{"compound": "initially clean TiN(100) in which N is replaced by 2 O, 2.8 per square nanometre", "system": "recoil ejection of TiO3 from the surface, E_kick = 19.26 eV away from the surface along its normal, on TiO3 as a whole incl. bridging ligands, single run, 3 Ti-N and 8 O-Ti anchoring bonds, Ti 1.64 Å below the topmost atom, 0.71 nm² cell, 0 K", "method": "r2SCAN molecular dynamics", "attractive force drawing TiO3 back to the surface after 8.57 fs [eV/Å]": 5.99, "attractive force drawing TiO3 back to the surface after 17.62 fs [eV/Å]": 8.10, "attractive force drawing TiO3 back to the surface after 27.25 fs [eV/Å]": 7.61, "attractive force drawing TiO3 back to the surface after 39.85 fs [eV/Å]": 5.47, "attractive force drawing TiO3 back to the surface after 54.91 fs [eV/Å]": 4.27, "attractive force drawing TiO3 back to the surface after 76.51 fs [eV/Å]": 2.06}